1. SiI3OC(CH3)(CHC(CH3)(O))_ad → acac_ad + SiI3_ad on CoSi2(111) (Si termination), acac: acetylacetonate: harmonic transition-state theory on optB88-vdW//rev-vdW-DF2 (remark: the same calculation in rev-vdW-DF2 missed its lab check on barriers; only an estimate, as no saddle converged) log10 of the reverse rate coefficient in s⁻¹ per surface site at 300 °C, for unit coverages of the reacting species -0.1, log10 of the reaction probability per gas-surface collision at 300 °C -0.2
2. reaction CoCp(CO)2* + H* → Co(CO)2* + CpH* on Al/Co-terminated CoAl(110): harmonic transition-state theory on rev-vdW-DF2 (remark: this method missed its lab check on barriers; only an estimate, as no saddle converged) log10 of the reverse rate coefficient in s⁻¹ per surface site at 300 °C, for unit coverages of the reacting species 5.4
3. reaction of adsorbed NiCl2 with adsorbed Si to give adsorbed NiCl and adsorbed SiCl on Ni-terminated δ-Ni2Si(100), indexed with b < a < c: harmonic transition-state theory on r2SCAN+rVV10//rev-vdW-DF2 (remark: the same calculation in rev-vdW-DF2 missed its lab check on barriers; the saddle is only one stage's, and another may be higher; DFT didn't follow the whole path) log10 of the reverse rate coefficient in s⁻¹ per surface site at 300 °C, for unit coverages of the reacting species 10.4
4. reaction Si3H8* → SiH3SiHSiH3* + H* on Ru/Si-terminated CsCl-type RuSi(110) precovered with 1.2 dmbd per nm², 1.7 nm² cell, dmbd: 2,3-dimethylbutadiene: harmonic transition-state theory on r2SCAN+rVV10//rev-vdW-DF2 (remark: the same calculation in rev-vdW-DF2 missed its lab check on clean surfaces' barriers; a bond is so stretched that an adsorbate may be little more than its pieces; an adsorbed state may be short-lived; the surface itself rearranges) log10 of the reverse rate coefficient in s⁻¹ per surface site at 300 °C, for unit coverages of the reacting species 9.7